According to ωB97X-D3(BJ), the transition state of the gas-phase reaction RuO4 + SiF(OH)(OSiH3)2 → RuO3(OSiF(OSiH3)2)(OH) (singlet path; second reactant: a molecular model of a silanol beside a fluoride; surface modeled: silica) has a magnitude of ν_imag of 885 1/cm and a Hirshfeld group charge Q of the atoms originating from the first reactant of 0.20 e.
At the ωB97X-D3(BJ) level, the transition state of the gas-phase reaction Hf(N(CH3)2)3Cp + cyclo[NHSiH2NHSiH2] → Hf(cyclo[NSiH2NHSiH2])(N(CH3)2)2Cp + HN(CH3)2 (singlet path; second reactant: a molecular model of a silazane ring of two Si; surface modeled: silicon nitride) shows a magnitude of ν_imag of 886 1/cm, a r(Hf–H) for the extra bond linking the two reactants of 2.29 Å, a bond order (Mayer) of the additional Hf···H bonding interaction between the reactants of 0.13 and a Hirshfeld group charge Q of the atoms originating from the first reactant of 0.09 e.
According to ωB97X-D3(BJ), the transition state for gas-phase oxidative addition of HI to Ni(PF₃)₃ to give NiHI(PF₃)₃ (reaction step 2 of 2 on the singlet potential energy surface) has a magnitude of ν_imag of 161 1/cm and a Hirshfeld group charge Q of the atoms originating from the first reactant of 0.08 e.
According to ωB97X-D3(BJ), the transition state for gas-phase oxidative addition of HCl to Ru(C₆H₆) to give RuH(C₆H₆)Cl (S = 0 pathway) (remark: spin-contaminated) has a magnitude of ν_imag of 433 1/cm, a Hirshfeld group charge Q of the atoms originating from the first reactant of -0.12 e and a magnitude of the net spin population on the first reactant's atoms of 0.01.
At the ωB97X-D3(BJ) level, the transition state for the protolysis reaction TiBr₄ + CH₃CH(CH₃)OH → Ti(CH₃CH(CH₃)O)Br₃ + HBr in the gas phase (S = 0 pathway) shows a magnitude of ν_imag of 840 1/cm and a Hirshfeld group charge Q of the atoms originating from the first reactant of -0.12 e.
At the ωB97X-D3(BJ) level, the transition state of the gas-phase oxidative addition MoCp(CO)(NO) + NH3 → MoH(NH2)Cp(CO)(NO) (S = 0 pathway) shows a magnitude of ν_imag of 1082 1/cm, a r(C–H) for the extra bond linking the two reactants of 1.83 Å, a bond order (Mayer) of the additional C···H bonding interaction between the reactants of 0.17 and a Hirshfeld group charge Q of the atoms originating from the first reactant of 0.12 e.
According to ωB97X-D3(BJ), the TiCl₄ + SiH₂I₂ → TiCl₃I + SiH₂ClI TS (ligand exchange, gas phase) (S = 0 pathway) has a magnitude of ν_imag of 116 1/cm and a Hirshfeld group charge Q of the atoms originating from the first reactant of -0.07 e.
According to ωB97X-D3(BJ), the transition state of the gas-phase ligand exchange ZrCl4 + SiH(CH3)3 → ZrHCl3 + SiCl(CH3)3 (singlet path) has a magnitude of ν_imag of 130 1/cm, a r(Zr–Si) for the extra bond linking the two reactants of 3.14 Å, a bond order (Mayer) of the additional Zr···Si bonding interaction between the reactants of 0.21 and a Hirshfeld group charge Q of the atoms originating from the first reactant of -0.10 e.
According to ωB97X-D3(BJ), the transition state of the gas-phase reaction Hf(N(CH3)2)3Cp + HOSiH2OSiH2OH → Hf(OSiH2OSiH2OH)(N(CH3)2)3 + CpH (singlet path; second reactant: a molecular model of a pair of neighbouring silanols; surface modeled: silica) (remark: another of the model's groups binds in the highest saddle, which may lie too low) has a magnitude of ν_imag of 1256 1/cm, a r(Hf–O) for the extra bond linking the two reactants of 2.41 Å, a bond order (Mayer) of the additional Hf···O bonding interaction between the reactants of 0.30 and a Hirshfeld group charge Q of the atoms originating from the first reactant of -0.08 e.
At the ωB97X-D3(BJ) level, the transition state of the gas-phase reaction Hf(MeCp)2(CH3)2 + SiH3OH → Hf(OSiH3)(MeCp)(CH3)2 + MeCpH (singlet path; second reactant: a molecular model of a lone silanol, in its smallest model; surface modeled: silica; MeCpH: 1-methylcyclopentadiene) shows a magnitude of ν_imag of 1197 1/cm and a Hirshfeld group charge Q of the atoms originating from the first reactant of 0.07 e.
At the ωB97X-D3(BJ) level, the transition state for the gas-phase abstraction reaction RhCl₃ + SiCl₃ → RhCl₂ + SiCl₄ (doublet pathway) shows a magnitude of ν_imag of 176 1/cm, a r(Rh–Si) for the extra bond linking the two reactants of 2.97 Å, a bond order (Mayer) of the additional Rh···Si bonding interaction between the reactants of 0.17, a r(Rh–Cl) for the extra bond linking the two reactants of 2.74 Å, a bond order (Mayer) of the additional Rh···Cl bonding interaction between the reactants of 0.27 and a Hirshfeld group charge Q of the atoms originating from the first reactant of -0.08 e.
According to ωB97X-D3(BJ), the transition state of the gas-phase protolysis Ru(C2H5)Cp(CO)2 + N2H4 → Ru(NH2NH)(C2H5)(CO)2 + CpH (singlet path) has a magnitude of ν_imag of 1354 1/cm and a Hirshfeld group charge Q of the atoms originating from the first reactant of -0.17 e.